HSE run on YbCo2Si2 in Fmmm finished: calculated electronic band gap = 0.0 eV
DFT-LDA run on hexagonal Hf6FeSn2 in P-62m (remark: doubtful: it includes the strain energy of another functional's geometry) finished: formation enthalpy = -0.4 eV atom⁻¹